Q: What does N12 give for Sc2IrPt (P4/mmm, no. 123)?
A: The average electron speed at the Fermi level is 5.476 10⁵ m/s.

Q: What does LDA give for Ti3In (Pm-3m) (remark: doubtful)?
A: The average electron speed at the Fermi level is 1.931 10⁵ m/s.

Q: What does vdW-DF-cx give for HfZr2Ag (P4/mmm, no. 123) (remark: doubtful)?
A: The average electron speed at the Fermi level is 2.542 10⁵ m/s.

Q: What does SCAN+rVV10 give for Y2PtAg (P4/mmm)?
A: The average electron speed at the Fermi level is 6.624 10⁵ m/s.

Task: estimate the r²SCAN result for ZrAu2Ga (Fm-3m, no. 225).
Answer: average electron speed at the Fermi level 7.716 10⁵ m/s